{"formula": "CaF2", "sg": "Fm-3m", "case": "Nb substituting for Ca, 12.5% Nb", "observed": "undoped CaF2 (Fm-3m): band gap 12.0 eV (298 K)", "xc": "TPSS", "theoretical widest DOS gap near the Fermi level E_F [eV]": 6.194}
{"formula": "Ga2AlSb3", "sg": "Cc", "case": "P substituting for Sb (site 1 of 3), 5.56% P", "xc": "HSE", "theoretical widest DOS gap near the Fermi level E_F [eV]": 1.192, "theoretical energy gap between occupied and unoccupied states [eV]": 1.192}